DFT results

BiSc5Se4 in Immm by r2SCAN -> unscreened plasma energy of free electrons 4.33 eV, least unscreened plasma energy over polarisations 3.35 eV, lowest plasmon 18.01 eV, sunlight absorbed by an opaque piece 51 %, daylight through a 10 nm film 60 %, width of hyperbolic range 0.00 eV
Cs₂BaTlSb₂ in Pmc2₁, No. 26 by r²SCAN+rVV10 -> volume 40.7 Å³ per atom